Crystal  System  Method  Remark  Thermodynamic energy threshold E_thr at 0 K [eV]
gas-phase dissociative ionization e⁻ + GeH3(OSiMe3) → GeH3⁺ + OSiMe3 + 2 e⁻  -  CCSD(T)//ωB97X-D3(BJ)  not checked against measurements  12.51
gas-phase dissociative electron attachment e⁻ + SiPhCl2 → SiCl2⁻ + Ph  -  CCSD(T)//ωB97X-D3(BJ)  not checked against measurements  1.32
gas-phase dissociative ionization e⁻ + Hf(EtCp)(NMe2) → Hf(EtCp) + NMe2⁺ (rearranged) + 2 e⁻  -  PBE0-D3(BJ)//ωB97X-D3(BJ)  not checked against measurements  9.66
gas-phase dissociative electron attachment e⁻ + LaH(NMe2)2 → LaH(NMe2) + NMe2⁻  -  r²SCAN-D4//ωB97X-D3(BJ)  not checked against measurements  2.93
gas-phase dissociative ionization e⁻ + TiF3(NMe2) → TiF3 + NMe2⁺ (rearranged) + 2 e⁻  -  r²SCAN-D4//ωB97X-D3(BJ)  not checked against measurements  9.26
e⁻ + GaCl2(bis(trimethylsilyl)amide) → GaCl2 + rearranged bis(trimethylsilyl)amide⁺ + 2 e⁻ in the gas phase  hmds: bis(trimethylsilyl)amido  B2GP-PLYP-D3(BJ)//ωB97X-D3(BJ)  not checked against measurements  9.66
gas-phase dissociative electron attachment e⁻ + MoO2(NH2)(iPr-amd) → MoO(NH2)(iPr-amd)⁻ + O  iPr-amd: N,N'-diisopropylacetamidinato  B2GP-PLYP-D3(BJ)//ωB97X-D3(BJ)  not checked against measurements  6.01
the gas-phase dissociative electron attachment e⁻ + TeCl(NEt2) → Te(NEt2) + Cl⁻  -  r²SCAN-D4//ωB97X-D3(BJ)  not checked against measurements  -0.85
gas-phase ion-pair formation e⁻ + Sb(NMe2)2 → Sb(NMe2)⁻ + NMe2⁺ (rearranged) + e⁻  -  r²SCAN-D4//ωB97X-D3(BJ)  not checked against measurements  6.89
the gas-phase dissociative ionization e⁻ + BMe2(dmp) → BMe2 + dmp⁺ (rearranged) + 2 e⁻  dmp: 3-dimethylaminopropyl  ωB97M-V//ωB97X-D3(BJ)  not checked against measurements  9.91
gas-phase dissociative ionization e⁻ + MgCp(SiH3) → Mg(SiH3) + Cp⁺ + 2 e⁻  -  CCSD(T)//ωB97X-D3(BJ)  not checked against measurements  12.15
gas-phase ion-pair formation e⁻ + GaMe2Ph → GaMePh⁺ + CH3⁻ + e⁻  -  CCSD(T)//ωB97X-D3(BJ)  not checked against measurements  9.14
gas-phase dissociative electron attachment e⁻ + AlMe2(NC4H8) → AlMe2 + NC4H8⁻  ligand: pyrrolidino  r²SCAN-D4//ωB97X-D3(BJ)  not checked against measurements  3.27
gas-phase dissociative ionization e⁻ + MgCp(NCO) → MgCp + NCO⁺ + 2 e⁻  -  CCSD(T)//ωB97X-D3(BJ)  not checked against measurements  16.61
gas-phase dissociative electron attachment e⁻ + Cu(nacnac)(SMe2) → Cu(SMe2) + nacnac⁻  nacnac: N,N'-dimethyl-2,4-pentanediiminato  PBE0-D3(BJ)//ωB97X-D3(BJ)  not checked against measurements  2.23
gas-phase dissociative ionization e⁻ + SbCl2(NMe2) → SbCl2 + NMe2⁺ (rearranged) + 2 e⁻  -  PBE0-D3(BJ)//ωB97X-D3(BJ)  not checked against measurements  8.18
gas-phase dissociative ionization e⁻ + P(SMe)3 → P(SMe)2⁺ + SMe + 2 e⁻  -  ωB97M-V//ωB97X-D3(BJ)  not checked against measurements  9.31
the gas-phase dissociative electron attachment e⁻ + YEt2(NH2) → YEt2 + NH2⁻  -  B2GP-PLYP-D3(BJ)//ωB97X-D3(BJ)  not checked against measurements  3.64
gas-phase dissociative ionization e⁻ + W(CO)4(NMe3) → W(CO)3(NMe3)⁺ + CO + 2 e⁻  -  PBE0-D3(BJ)//ωB97X-D3(BJ)  not checked against measurements  8.79
gas-phase dissociative ionization e⁻ + Ga(OH)(Me-amd)2 → Ga(OH)(Me-amd) + Me-amd⁺ (rearranged) + 2 e⁻  Me-amd: N,N'-dimethylacetamidinato  PBE0-D3(BJ)//ωB97X-D3(BJ)  not checked against measurements  11.77
gas-phase dissociative electron attachment e⁻ + SiCl(OMe)3 → Si(OMe)3⁻ + Cl  -  CCSD(T)//ωB97X-D3(BJ)  not checked against measurements  3.75
the gas-phase dissociative electron attachment e⁻ + NbCl5(PMe3) → NbCl4(PMe3) + Cl⁻  -  B2GP-PLYP-D3(BJ)//ωB97X-D3(BJ)  not checked against measurements  -0.40
gas-phase dissociative ionization e⁻ + Te(NH2)(OtBu) → Te(NH2)⁺ + OtBu + 2 e⁻  -  ωB97M-V//ωB97X-D3(BJ)  not checked against measurements; a ground state's spin is unsure  10.50
the gas-phase ion-pair formation e⁻ + ScCp2Br → ScCp2⁺ + Br⁻ + e⁻  -  r²SCAN-D4//ωB97X-D3(BJ)  not checked against measurements  6.28